zinc metasilicate [C2/m] by GGA-PBEsol -> density ρ 3.910 g/cm^3, average nearest-neighbour interatomic distance 1.704 Å, unit-cell edge length a 15.45 Å, cell parameter along the b axis 2.877 Å, unit-cell edge length c 5.426 Å, lattice angle β of the conventional cell 94.80 °; vs experiment: ZnSiO3 (ilmenite, R-3): density 5.253 g/cm³ (X-ray density, powder X-ray diffraction)
Li₂ZrMoO₆ [R-3] by MACE-MPA-0 (machine-learned potential) -> C44 85.08 GPa, Poisson's ratio (Voigt–Reuss–Hill average) 0.250, longitudinal wave velocity of the polycrystalline aggregate 7.251 km s⁻¹, speed of sound (shear waves, polycrystal) 4.186 km s⁻¹, Debye temperature from elastic constants 615.6 K